With hybrid DFT (HSE06), we obtain for Cl on S's site next to N on S's site in 2H-WS2 (P63/mmc) (2H polytype, at the measured lattice, charge 0, C3v symmetry) a mean separation of the defect's nitrogen atom from 3 neighbouring tungsten atoms of 1.991 Å.